Simulation summary

HSE06 with spin–orbit coupling predicts that the In<sub>0.8125</sub>Ga<sub>0.1875</sub>As/AlAs<sub>0.125</sub>Sb<sub>0.875</sub> heterojunction, coherently strained to (001)-oriented InP has a conduction band offset of the second layer with respect to the first layer of 1.02 eV, a valence band offset of the first layer with respect to the second layer of -0.267 eV, a theoretical band gap E<sub>g</sub> of the first layer of 0.421 eV and a theoretical band gap E<sub>g</sub> of the second layer of 1.18 eV. r2SCAN+rVV10 gives Nb<sub>3</sub>N<sub>2</sub> (Immm, no. 71) a theoretical density of 8.29 g/cm³, an energy relative to the most stable decomposition products of 93 meV atom⁻¹, an atomization energy per atom of 7.12 eV atom⁻¹ and a density of states at the Fermi level of 0.55 per eV per atom. r2SCAN+rVV10 with HSE06 band edges gives cubic SrO(100) on a rhombohedral KHoS<sub>2</sub>(10-11) substrate (remark: 4f levels left out) a valence band offset of the film with respect to the substrate of 0.626 eV and a conduction band offset of the film with respect to the substrate of 2.22 eV. r2SCAN predicts that ZnSbP (P41) has a theoretical band gap of 0.87 eV. r2SCAN+rVV10 with HSE06 band edges gives a hexagonal Ti(0001) contact on hexagonal BN(0001) (remark: this method failed a lab check: a barrier's change between two metals on one substrate) a Φ<sub>Bn</sub> of 2.01 eV and a Φ<sub>Bp</sub> of 3.51 eV. r2SCAN+rVV10 predicts that F-43m ScPtSb(110) on F-43m ScAuSn(110) has a work of separation per unit area of 3.17 J m⁻², a minimum atom–atom distance between film and substrate of 2.72 Å and an interfacial dipole shift of -0.230 eV. r2SCAN+rVV10 with HSE06 band edges predicts that monolayer PtSe<sub>2</sub>/AuIn<sub>2</sub>(111) (remark: this method failed a lab check: a barrier's change between two contacts, against spectra) has a Φ<sub>Bn</sub> of 0.788 eV and a Φ<sub>Bp</sub> of 0.953 eV. r2SCAN gives W<sub>3</sub>ReC<sub>4</sub> (P-6m2, no. 187) an average volume per atom of 10.3 A^3/atom. r2SCAN+rVV10 with HSE06 band edges predicts that a CsCl-type PrCd(110) contact on cubic CaS(100) (remark: this method failed a lab check: a barrier's change between two metals on one substrate; 4f levels left out) has a Φ<sub>Bn</sub> of 0.392 eV and a Φ<sub>Bp</sub> of 3.00 eV. r2SCAN+rVV10 gives cubic SrF<sub>2</sub>(111) on trigonal SrMg<sub>2</sub>N<sub>2</sub>(0001) a work of separation per unit area of 0.424 J m⁻², a minimum atom–atom distance between film and substrate of 2.19 Å and an interfacial dipole shift of -0.996 eV. r2SCAN+rVV10 gives hexagonal InN(10-10) on rhombohedral NaErS<sub>2</sub>(0001) a work of separation per unit area of 0.868 J m⁻², a minimum atom–atom distance between film and substrate of 2.42 Å and an interfacial dipole shift of 2.43 eV. r2SCAN+rVV10 predicts that tetragonal TiAl<sub>3</sub>(101) on tetragonal SnO<sub>2</sub>(101) has a minimum atom–atom distance between film and substrate of 1.75 Å and an interfacial dipole shift of -1.14 eV. r2SCAN+rVV10 with HSE06 band edges predicts that R-3m Sb(01-15) on P42/mnm GeO2(100), fit 2 (remark: this method failed a lab check: a barrier's change between two metals on one substrate) has a Φ<sub>Bn</sub> of -0.134 eV and a Φ<sub>Bp</sub> of 3.88 eV. r2SCAN+rVV10 with HSE06 band edges predicts that Nb(110) on a polar orthorhombic hafnia-type ZrO<sub>2</sub>(110) substrate has a Φ<sub>Bn</sub> of 1.48 eV. r2SCAN+rVV10 with HSE06 band edges gives cubic NaF(100) on a cubic antiperovskite Ca<sub>3</sub>PN(100) substrate, lattice match 4 a valence band offset of the film with respect to the substrate of -6.46 eV and a conduction band offset of the film with respect to the substrate of 0.758 eV. r2SCAN+rVV10 with HSE06 band edges gives a bcc V(110) contact on hexagonal GaN(10-10) (remark: this method failed a lab check: a barrier's change between two metals on one substrate) a Φ<sub>Bn</sub> of 0.892 eV and a Φ<sub>Bp</sub> of 2.31 eV.